Computed values

At the r2SCAN+rVV10 level, the reaction O-Sn(iPr)(NMe2)2* + H2O → O-Sn(iPr)(NMe2)(OH)* + HNMe2 (co-reactant's ligand exchange; following O-H* + Sn(iPr)(NMe2)3 → O-Sn(iPr)(NMe2)2* + HNMe2; the grafted Sn is bonded to one O of the surface) on α-cristobalite SiO₂(101) surface with 4.9 single silanol groups/nm² (simulation cell of area 1.63 nm²) shows a lower bound on the transition state's imaginary frequency of 340 cm-1.
According to r2SCAN+rVV10, the etch step Cl2(g) → Cl (on the site's neighbour Si) + Cl (on the site's own Si), with the surface's Si-Si parted (the first reaction of Cl2 near the Si-Si back bond of (*Si)(*SiH)2SiH) on Si(110) with a single hydrogen atom chemisorbed on each first-layer silicon atom (in-plane cell area of 1.25 nm²) (remark: so low a frequency is only rough) has a lower bound on the transition state's imaginary frequency of 130 cm-1.
According to r2SCAN+rVV10, the etch step (*Ge)2(*GeH)GeCl + HF(g) → (*Ge)2GeClF + *GeH2 (HF breaking the Ge-Ge dimer bond) on H-Ge(100) surface (2×1, 1 H on each dimer atom) (in-plane cell area of 1.28 nm²) (remark: so low a frequency is only rough) has a lower bound on the transition state's imaginary frequency of 174 cm-1.